First-principles data

Na$_6$O$_2$BrCl [Fm-3m]; GGA-PBEsol (remark: doubtful: the cell and its end members may not have kept one structure); Na$_3$OCl–Na$_3$OBr mixing energy (Pm-3m endmembers as reference): 0.988 meV per atom